Simulation summary

- AlBSbP (space group I2_12_12_1, No. 24): LDA (remark: doubtful: it includes the strain energy of another functional's geometry) energy of mixing from AlBSb2 and AlBP2 in the P-4m2 structure 27.24 meV/atom
- Al2B2Sb3P (space group Fmm2): PBEsol energy of mixing from AlBSb2 and AlBP2 in the P-4m2 structure 26.41 meV/atom